According to r2SCAN+SOC, YCuAl (space group P-62m) (r2SCAN lattice parameters and atomic positions) has a mean Fermi velocity of 4.46 ×10⁵ m/s.

According to r2SCAN meta-GGA, TaOsTe4 (space group Pmn21) (r2SCAN structure, axes a < b < c) (remark: without dispersion, so weakly bound layers or chains may lie too far apart) has a mean Fermi velocity of 2.99 ×10⁵ m/s.

At the r2SCAN meta-GGA level, BaNiSn3 (space group I4mm) (r2SCAN lattice parameters and atomic positions) shows a mean Fermi velocity of 7.03 ×10⁵ m/s.

At the r2SCAN meta-GGA level, Ca3Cu2Al7 (space group R-3m) (r2SCAN lattice parameters and atomic positions) shows a mean Fermi velocity of 7.19 ×10⁵ m/s.

At the HSE06 hybrid DFT level, Li2PdH2 (space group I4/mmm) (r2SCAN lattice parameters and atomic positions) shows a mean Fermi velocity of 8.68 ×10⁵ m/s.

According to LAK, Li2CuSn2 (space group I41/amd) (r2SCAN lattice parameters and atomic positions) has a mean Fermi velocity of 9.15 ×10⁵ m/s.

According to HSE06 hybrid DFT, Zr6CoAs2 (space group P-62m) (r2SCAN structure) has a mean Fermi velocity of 4.49 ×10⁵ m/s.

At the HSE06 hybrid DFT level, Ti2Ga3 (space group P4/m) (r2SCAN structure) shows a mean Fermi velocity of 5.40 ×10⁵ m/s.

According to LAK, ThCr2Si2-type YIr2Si2 (r2SCAN lattice parameters and atomic positions) has a mean Fermi velocity of 7.08 ×10⁵ m/s.

According to r2SCAN meta-GGA, Pt5HgP (space group P4/mmm) (r2SCAN lattice parameters and atomic positions) has a mean Fermi velocity of 6.15 ×10⁵ m/s.

According to DFT (PBEsol), YPdSn (space group Pnma) (r2SCAN structure, axes b < a < c) has a mean Fermi velocity of 5.18 ×10⁵ m/s.

At the LAK level, CaMgPd (space group Pnma) (structure optimized with r2SCAN, axes chosen so that c > a > b) shows a mean Fermi velocity of 7.04 ×10⁵ m/s.